| compound | space group | system | theory | result |
|---|---|---|---|---|
| LaCrCl2F4 | I4/mmm | (001) plane strained biaxially by +1% | PBEsol+DMFT | max. long-lived d moment (PM state) 2.956 μ_B; maximum equal-time d-shell moment 3.062 μ_B |
| CrVZrN3 | P3m1 | +1.5% biaxial strain in the (0001) plane | PBEsol+DMFT | max. long-lived d moment (PM state) 2.448 μ_B; maximum equal-time d-shell moment 2.779 μ_B |
| Sr3V2Se7 | I4/mmm | at 4.5 GPa | PBEsol+DMFT | max. long-lived d moment (PM state) 0.997 μ_B; maximum equal-time d-shell moment 2.005 μ_B; quasiparticle mass renormalization 1.801 |
| RuPd3Ge2Si2 | P4mm | (001) plane strained biaxially by -0.75% | PBEsol+DMFT | max. long-lived d moment (PM state) 0.338 μ_B; maximum equal-time d-shell moment 1.450 μ_B; quasiparticle mass renormalization 1.493 |
| Mo4Au3O12 | Im-3 | (001) plane strained biaxially by -2% | PBEsol+DMFT | max. long-lived d moment (PM state) 0.179 μ_B; maximum equal-time d-shell moment 1.650 μ_B; quasiparticle mass renormalization 1.189 |
| NbFe3Te4 | P-43m | - | PBEsol+DMFT | max. long-lived d moment (PM state) 2.701 μ_B; maximum equal-time d-shell moment 2.828 μ_B |
| WMoIr2Co4 | Amm2 | - | PBEsol+DMFT | max. long-lived d moment (PM state) 0.319 μ_B; maximum equal-time d-shell moment 1.763 μ_B; quasiparticle mass renormalization 1.465 |
| AuCu2GaS4 | I-42m | (001) plane strained biaxially by -2% | PBEsol+DMFT | max. long-lived d moment (PM state) 0.018 μ_B; maximum equal-time d-shell moment 0.418 μ_B; quasiparticle mass renormalization 1.007 |
| vanadium dioxide(R) | - | +4.5% [001]/[100] shear strain | PBEsol+DMFT | max. long-lived d moment (PM state) 0.646 μ_B; maximum equal-time d-shell moment 1.574 μ_B; quasiparticle mass renormalization 2.018 |
| Ba3FeTa2O9 | P-3m1 | +3% biaxial strain parallel to (0001), zero out-of-plane strain | PBEsol+DMFT | max. long-lived d moment (PM state) 3.868 μ_B; maximum equal-time d-shell moment 3.888 μ_B |
| Cr2PdTe6 | P-31m | at 2 GPa | PBEsol+DMFT | max. long-lived d moment (PM state) 2.997 μ_B; maximum equal-time d-shell moment 3.281 μ_B |
| Na2NbVS4 | P-6m2 | - | PBEsol+DMFT | max. long-lived d moment (PM state) 0.143 μ_B; maximum equal-time d-shell moment 1.860 μ_B |
| Co2Pd8Ga | C2/m | - | PBEsol+DMFT | max. long-lived d moment (PM state) 1.883 μ_B; maximum equal-time d-shell moment 1.988 μ_B |
| NiAu4 | I4/mmm | - | PBEsol+DMFT | max. long-lived d moment (PM state) 0.363 μ_B; maximum equal-time d-shell moment 1.007 μ_B; quasiparticle mass renormalization 1.861 |
| ZrNbW4Cr2N4 | I4mm | -1.2% uniaxial strain along [001] | PBEsol+DMFT | max. long-lived d moment (PM state) 0.091 μ_B; maximum equal-time d-shell moment 1.808 μ_B; quasiparticle mass renormalization 1.051 |
| Mn6Si3Ge | R3m | at 6 GPa | PBEsol+DMFT | max. long-lived d moment (PM state) 0.908 μ_B; maximum equal-time d-shell moment 2.104 μ_B; quasiparticle mass renormalization 2.224 |